DFT results

With r2SCAN on a learned potential's geometries, we obtain for an extra O atom in amorphous Ta50C25N25 (mean over cells) (remark: a learned potential made the glass) a mean hop length along the easiest endless path of 1.4 Å.
With r2SCAN on a learned potential's geometries, we obtain for an additional H atom in a-Mo₂C (average over structural realizations) (remark: a learned potential made the glass) a mean hop length along the easiest endless path of 1.5 Å.
With r2SCAN on a learned potential's geometries, we obtain for an additional H atom in a-Ta₃₆Si₁₄N₅₀ (average over structural realizations) (remark: a learned potential made the glass) a mean hop length along the easiest endless path of 1.7 Å.
Calculations on an additional O atom in a-Ta₄N (average over structural realizations) with r2SCAN on a learned potential's geometries (remark: a learned potential made the glass) yield a mean hop length along the easiest endless path of 1.4 Å.
With r2SCAN on a learned potential's geometries, we obtain for an additional H atom in a-Ti₃₅Al₁₅N₅₀ (average over structural realizations) (remark: one hop may have a higher saddle; a learned potential made the glass) a mean hop length along the easiest endless path of 1.6 Å.
With r2SCAN on a learned potential's geometries, we obtain for an extra H atom in amorphous TiN (mean over cells) (remark: a learned potential made the glass) a mean hop length along the easiest endless path of 1.7 Å.
Calculations on an extra O atom in amorphous Ti35Si22N43 (mean over cells) with r2SCAN on a learned potential's geometries (remark: a learned potential made the glass) yield a mean hop length along the easiest endless path of 1.3 Å.
With r2SCAN on a learned potential's geometries, we obtain for an extra C atom in amorphous Ta2N (mean over cells) (remark: an unconverged hop may be higher; a learned potential made the glass) a mean hop length along the easiest endless path of 1.5 Å.
Calculations on an extra H atom in amorphous Ti35Si22N43 (mean over cells) with r2SCAN on a learned potential's geometries (remark: a learned potential made the glass) yield a mean hop length along the easiest endless path of 1.7 Å.